DFT results

[Stillinger-Weber (force field)] Cd2Hg6SSeTe6 [Pm]: shear modulus (Hill average) = 16.50 GPa, Young's modulus (Hill average) = 44.10 GPa, highest zone-centre vibration of the computed cell = 324.8 cm⁻¹, energy of mixing from Cd8SSeTe6 and Hg8SSeTe6 in the Pmm2 structure = -0.791 meV/atom, Poisson's ratio (Hill average) = 0.337, longitudinal speed of sound in a polycrystal = 2.982 km/s
[PBEsol] In2Al2AsSb3 [Amm2] (remark: doubtful): shear modulus (Hill average) = 23.56 GPa, Young's modulus (Hill average) = 60.66 GPa, Poisson's ratio (Hill average) = 0.287, Vickers hardness (empirical estimate) = 3.557 GPa, longitudinal speed of sound in a polycrystal = 3.983 km/s, transverse speed of sound in a polycrystal = 2.176 km/s
[PET-MAD-S 1.6 (machine-learned potential)] ordered TiSi₀.₅Ge₀.₅ [P2₁/m]: shear modulus (Hill average) = 79.60 GPa, Young's modulus (Hill average) = 198.4 GPa
[MACE-MPA-0 (machine-learned potential)] yttrium niobium oxide Y₃NbO₇ [Cmcm]: shear modulus (Hill average) = 71.62 GPa, Young's modulus (Hill average) = 182.8 GPa, highest zone-centre vibration of the computed cell = 865.5 cm⁻¹, Poisson's ratio (Hill average) = 0.276, longitudinal speed of sound in a polycrystal = 6.630 km/s, transverse speed of sound in a polycrystal = 3.688 km/s [measured: Y3NbO7 (Fm-3m): Young's modulus 236 GPa]
[SevenNet-0 (machine-learned potential)] HfZrSi2 [Pmc21]: shear modulus (Hill average) = 59.31 GPa, Young's modulus (Hill average) = 156.5 GPa
[PBEsol] InGaAl₂PAs₃ [Amm2]: shear modulus (Hill average) = 37.18 GPa, Young's modulus (Hill average) = 94.61 GPa, energy of mixing from Ga2Al2PAs3 and In2Al2PAs3 in the Amm2 structure = 21.82 meV/atom
[PET-MAD-S 1.6 (machine-learned potential)] W [Im-3m]: shear modulus (Hill average) = 125.8 GPa, Young's modulus (Hill average) = 319.9 GPa, elastic constant C11 = 410.2 GPa, elastic constant C12 = 145.5 GPa, elastic constant C44 = 121.5 GPa [measured: shear modulus 150 GPa (approximate), Young's modulus 407 GPa (bcc, 293 K), C11 522.39 GPa (cubic, single crystal, 297 K), C12 205 GPa (bcc), C44 151 GPa (bcc, single crystal, 298 K)]
[PET-OMat-S (machine-learned potential)] intermetallic Ti₃Mo₄ [C2/m]: shear modulus (Hill average) = 40.77 GPa, Young's modulus (Hill average) = 113.7 GPa